Simulation summary

crystal, space group, system, lab value, theory, remark, result
Ca3Hf2ZrN6, "C2/m, #12", -, -, GGA-PBEsol, -, "m_h* (harmonic average over directions) 0.382 m_0; arithmetic mean of the Voigt and Reuss shear moduli 136.8 GPa; polycrystalline Young's modulus (Hill) 326.8 GPa; highest zone-center phonon frequency of the computed cell 613.5 cm-1; E_mix (ref. CaHfN2 and CaZrN2, both R-3m) 0.625 meV/atom; Poisson's ratio (Hill) 0.194"
MgHgO2, "R-3m, #166", [1-100] axis strained uniaxially by +2%, -, GGA-PBEsol, -, lowest zone-center optical phonon frequency (negative if imaginary) 128.2 cm-1
TaNbNi2, P4/mmm, -, -, r²SCAN, -, electrical resistivity at 300 K 16 μΩ-cm
NbTa7, "P4/mmm, #123", -, -, HSE, -, computed electronic band gap 0.0 eV
VZr2CN2, Imm2, -, -, PET-OMAD-S (machine-learned potential), -, bulk modulus B_0 238 GPa
KAuC2, P4/mmm, -, -, r²SCAN, -, highest zone-center phonon frequency of the computed cell 2029 cm-1
W3Ta, "P4/mmm, #123", using the W3Mo cell parameters, -, r²SCAN, -, average nearest-neighbour interatomic distance 2.744 Å; mean distance between the tantalum site and the 8 closest atoms 2.744 Å
HfMoN, "P4/nmm, #129", -, -, GGA-PBEsol, -, electronic density of states near the Fermi level (within about 0.2 eV) 0.398 states/eV per atom; arithmetic mean of the Voigt and Reuss shear moduli 155.9 GPa; polycrystalline Young's modulus (Hill) 392.9 GPa; stiffness matrix element C11 499.1 GPa; stiffness matrix element C12 161.1 GPa; stiffness matrix element C13 157.6 GPa
CrSi2, "Fddd, #70", +1% isotropic strain within the (001) plane, -, GGA-PBEsol, -, lowest zone-center optical phonon frequency (negative if imaginary) 180.1 cm-1
MgHg2Zn3S6, P3m1, at 0.5 GPa, -, HSE, -, lowest zone-center optical phonon frequency (negative if imaginary) 22.82 cm-1
Mg2Zn2S3Te, "R3m, #160", +0.75% isotropic strain within the (0001) plane, -, HSE, -, out-of-plane strain ε_⊥ for the (0001) orientation -0.464 %
ZrAuAl, "F-43m, #216", +2% isotropic strain within the (001) plane, -, r²SCAN, -, V/N 21 Å³ per atom
Sn4Ge7Si, "P3m1, #156", -2% isotropic strain within the (0001) plane, -, r²SCAN, -, electronic density of states near the Fermi level (within about 0.4 eV) 0.156 states/eV per atom; half-trace of the in-plane stress tensor (compression negative) -2.754 GPa
Na2YInI6, "R3, #146", -, -, GGA-PBEsol, -, arithmetic mean of the Voigt and Reuss shear moduli 4.59 GPa; polycrystalline Young's modulus (Hill) 12.43 GPa; stiffness matrix element C11 19.08 GPa; stiffness matrix element C12 10.93 GPa; stiffness matrix element C13 11.82 GPa; stiffness matrix element C33 19.92 GPa
Ni4ZnSb, C2/m, -, -, GGA-PBEsol, -, θ_D from the mean sound velocity 339.4 K
In5AlP4As2, "P3m1, #156", -, -, GGA-PBEsol, -, CBM effective mass 0.05 m_0
SrAg2PbS4, "I-42m, #121", [100] axis strained uniaxially by +1.5%, -, HISS, -, computed electronic band gap 0.0 eV
Ba2GaO3Cl, "P4/nmm, #129", using the Ba2ScO3Cl cell parameters, -, HSE, -, computed electronic band gap 3.1 eV
CdZnHg2STe3, "Amm2, #38", -, -, GGA-PBEsol, -, V/N 30 Å³ per atom
Mg3Cd3Zn4Sn2, "I4/mmm, #139", -, -, r²SCAN, -, electronic density of states near the Fermi level (within about 0.4 eV) 0.320 states/eV per atom; highest zone-center phonon frequency of the computed cell 220.3 cm-1
MnSeF, "P3m1, #156", -, -, rVV10, without LO-TO splitting, top zone-centre optical mode 294 cm-1
HfPbSi2O8, I-4m2, -, -, GGA-PBEsol, -, θ_D from the mean sound velocity 512.2 K
MgHg3S2Te2, "Pm, #6", +0.8% isotropic strain within the (001) plane, -, r²SCAN, -, V/N 30 Å³ per atom
CdHgS2, I-42d, -, -, r²SCAN, -, highest zone-center phonon frequency of the computed cell 281.9 cm-1
BaMgZnGa2, "F222, #22", -, -, MACE-MPA-0 (machine-learned potential), -, V/N 25 Å³ per atom
CdAl2SeTe3, "P1, #1", [010] axis strained uniaxially by +1.5%, -, r²SCAN, -, computed minimum vertical band gap 2.134 eV
Lu2Si2Se7, "C2/m, #12", -, -, GGA-PBEsol, -, CBM effective mass 0.28 m_0
Hf2SiS6, P-31m, -, -, rev-vdW-DF2, -, "lattice thermal conductivity at 300 K, averaged over x, y and z 4.732 W m⁻¹ K⁻¹; phonon thermal conductivity κ_ph in the plane normal to c at 300 K 6.323 W m⁻¹ K⁻¹; Tr(κ_L)/3 at 300 K with zero isotopic mass variance 4.745 W m⁻¹ K⁻¹"
MgSe, "F-43m, #216", using the MgPo cell parameters, -, r²SCAN, without LO-TO splitting, top zone-centre optical mode 144 cm-1
VO2(R), -, +1.5% isotropic strain within the (110) plane, "unstrained VO2 (low-temperature phase, P21/c): highest zone-centre phonon = 710 cm⁻¹ (infrared-active, E perpendicular to a_m, infrared spectroscopy)", SevenNet-0 (machine-learned potential), without LO-TO splitting, top zone-centre optical mode 570 cm-1
Fe2Pd4CuPt, "Cmmm, #65", -, -, vdW-DF-cx, -, net magnetization 1.0 μB per atom
ScTiNi4Al2, "P4/mmm, #123", -, -, HSE, -, bulk modulus B_0 156 GPa